compound	space group	case	functional	result
ZrTi<sub>3</sub>N<sub>4</sub>	C2/m	[001] axis strained uniaxially by +1.5%	DFT (PBE)	longest distance from N to its first shell of neighbours 2.276 Å; mean transverse strain -0.373 %
orthorhombic ZnGeN<sub>2</sub>	-	-0.5% isotropic strain within the (100) plane	DFT (PBE)	longest distance from N to its first shell of neighbours 2.059 Å; strain normal to the (100) plane 0.327 %
Ti5Nb2N7	C2/m	+2.25% biaxial strain in the (010) plane	DFT (PBE)	longest distance from N to its first shell of neighbours 2.227 Å; strain normal to the (010) plane -1.449 %
wurtzite-derived ZnSiN<sub>2</sub>	-	[100] axis strained uniaxially by +1.5%	DFT (r2SCAN)	longest distance from N to its first shell of neighbours 1.758 Å; mean transverse strain -0.350 %
Ti<sub>3</sub>W<sub>2</sub>VN<sub>6</sub>	Amm2	at a pressure of 2 GPa	DFT (PBE)	longest distance from N to its first shell of neighbours 2.179 Å; change in volume -0.646 %
VWN<sub>2</sub>	Imm2	-	DFT (r2SCAN)	longest distance from N to its first shell of neighbours 2.135 Å
orthorhombic Cr₂MoCN₂	Amm2	at 6 GPa	DFT (PBEsol)	longest distance from N to its first shell of neighbours 2.102 Å; change in volume -1.547 %
GeSi<sub>2</sub>N<sub>4</sub>	P2<sub>1</sub>/m	-1.6% isotropic strain within the (001) plane	DFT (PBE)	longest distance from N to its first shell of neighbours 1.854 Å; strain normal to the (001) plane 1.147 %
Al<sub>4</sub>N<sub>3</sub>P	Pm	+0.5% isotropic strain within the (001) plane	DFT (PBE)	longest distance from N to its first shell of neighbours 2.032 Å; strain normal to the (001) plane -0.335 %
Si<sub>3</sub>Ge<sub>3</sub>N<sub>8</sub>	Pm	-1.5% isotropic strain within the (001) plane	DFT (PBEsol)	longest distance from N to its first shell of neighbours 1.849 Å; strain normal to the (001) plane 1.154 %
Hf<sub>3</sub>Nb<sub>2</sub>WN<sub>6</sub>	Cmmm	at a pressure of 5 GPa	DFT (PBEsol)	longest distance from N to its first shell of neighbours 2.214 Å; change in volume -1.510 %
Nb3Mo5N8	Cm	-0.8% uniaxial strain along [100]	DFT (PBE)	longest distance from N to its first shell of neighbours 2.224 Å; mean transverse strain 0.199 %
W<sub>6</sub>MoN<sub>7</sub>	Cm	[010] axis strained uniaxially by +0.5%	DFT (PBE)	longest distance from N to its first shell of neighbours 2.250 Å; mean transverse strain -0.122 %
Hf<sub>6</sub>ZrTaN<sub>8</sub>	Fmm2	-	DFT (PBEsol)	longest distance from N to its first shell of neighbours 2.271 Å
ZrV<sub>4</sub>N<sub>5</sub>	Immm	[100] axis strained uniaxially by +1.2%	DFT (r2SCAN)	longest distance from N to its first shell of neighbours 2.265 Å; mean transverse strain -0.311 %
ZrNb<sub>5</sub>N<sub>6</sub>	Cmmm	-	DFT (r2SCAN)	longest distance from N to its first shell of neighbours 2.342 Å
Sc<sub>4</sub>InN<sub>5</sub>	Immm	-0.75% isotropic strain within the (100) plane	DFT (PBEsol)	longest distance from N to its first shell of neighbours 2.317 Å; strain normal to the (100) plane 0.384 %
Ga<sub>5</sub>AlN<sub>2</sub>P<sub>4</sub>	Cm	[010] axis strained uniaxially by -1%	DFT (PBEsol)	longest distance from N to its first shell of neighbours 2.073 Å; mean transverse strain 0.221 %
AlGa<sub>2</sub>N<sub>3</sub>	Cmc2<sub>1</sub>	[010] axis strained uniaxially by +3.6%	DFT (PBEsol)	longest distance from N to its first shell of neighbours 1.973 Å; mean transverse strain -0.840 %
Ta<sub>2</sub>NbN<sub>3</sub>	Pmc2<sub>1</sub>	+0.5% isotropic strain within the (100) plane	DFT (PBE)	longest distance from N to its first shell of neighbours 2.192 Å; strain normal to the (100) plane -0.221 %
Hf4ZrC2N3	Imm2	-3% biaxial strain in the (001) plane	DFT (PBE)	longest distance from N to its first shell of neighbours 2.330 Å; strain normal to the (001) plane 1.906 %
WMoN<sub>2</sub>	Imm2	[010] axis strained uniaxially by -2.4%	DFT (PBE)	longest distance from N to its first shell of neighbours 2.231 Å; mean transverse strain 0.745 %
Hf<sub>3</sub>Zr<sub>3</sub>C<sub>2</sub>N<sub>2</sub>	Pm	+1.6% isotropic strain within the (010) plane	DFT-LDA	longest distance from N to its first shell of neighbours 2.345 Å; strain normal to the (010) plane -0.732 %
Sc5In2N7	C2/m	-1.5% biaxial strain in the (001) plane	DFT (r2SCAN)	longest distance from N to its first shell of neighbours 2.329 Å; strain normal to the (001) plane 0.844 %
Ge<sub>2</sub>SiN<sub>4</sub>	Cc	-1.5% isotropic strain within the (001) plane	DFT (PBEsol)	longest distance from N to its first shell of neighbours 1.865 Å; strain normal to the (001) plane 0.922 %
Ge<sub>3</sub>Sn<sub>3</sub>N<sub>8</sub>	Pm	[001] axis strained uniaxially by -1%	DFT (PBE)	longest distance from N to its first shell of neighbours 2.082 Å; mean transverse strain 0.284 %
Ti3Nb2N5	Immm	+1% biaxial strain in the (001) plane	DFT (r2SCAN)	longest distance from N to its first shell of neighbours 2.218 Å; strain normal to the (001) plane -0.807 %
In<sub>4</sub>GaAlN<sub>6</sub>	Cm	[001] axis strained uniaxially by +1%	DFT (PBEsol)	longest distance from N to its first shell of neighbours 2.176 Å; mean transverse strain -0.328 %
Nb2Ti2CN3	Cmmm	-	DFT (PBEsol)	longest distance from N to its first shell of neighbours 2.226 Å
YScAlN<sub>3</sub>	Imm2	at a pressure of 4 GPa	DFT (PBEsol)	longest distance from N to its first shell of neighbours 2.346 Å; change in volume -1.927 %
HfZr5N6	C2/m	+1% uniaxial strain along [001]	DFT (PBE)	longest distance from N to its first shell of neighbours 2.324 Å; mean transverse strain -0.247 %
ScInAl4N6	Cm	+1.5% biaxial strain in the (001) plane	DFT (PBE)	longest distance from N to its first shell of neighbours 2.229 Å; strain normal to the (001) plane -1.207 %